Simulation summary

According to PBEsol, the (11-20) face of Co3Pd3Ni (R3m) (5.2 Å slab) has a WF of 4.73 eV.
At the PBEsol level, a thin (100)-oriented layer of Y5P4S (~9 Å slab cut parallel to {310} of the cubic parent structure, with Sc occupying the outermost Y sites) shows a WF of 3.83 eV.
According to HISS, the (101) surface of Nb5AlSn2 (I4/mcm) (4.6 Å film) has a WF of 4.12 eV.
According to PBEsol, a thin (0001)-oriented layer of Mn3Fe (~12 Å thick ({0001} of the parent hexagonal lattice), outermost Fe replaced by Sn) has a WF of 4.35 eV.
According to r2SCAN, a thin (100)-oriented layer of IrZn8 (~8 Å slab cut parallel to {110} of the cubic parent structure, with Ag occupying the outermost Zn sites) has a WF of 4.16 eV.
At the HSE12s level, the (100) face of SrIrCoB2 (I-4m2) (7.5 Å slab) shows a WF of 3.87 eV.
According to PBEsol, the (10-10) surface of ZnRhF6 (R-3) (4.3 Å film) has a WF of 8.52 eV.
According to r2SCAN, the (110) face of Mg2PtSn (P4/mmm) (8.9 Å slab) has a WF of 4.03 eV.
According to r2SCAN+SOC, the (101) face of VWSn (I4/mmm) (9.4 Å slab) has a WF of 3.94 eV.
At the PBEsol level, a thin (001)-oriented layer of Nb2W (approximately 10 Å thick, with Si on the outermost Nb sites) shows a WF of 4.61 eV.
According to LDA, a nanosheet of Ag2MoBr6 (R-3) (1L) has a WF of 5.98 eV.
At the r2SCAN+SOC level, the (110) face of Sc3Ru2Al (P4/mmm) (6.9 Å slab) shows a WF of 4.17 eV.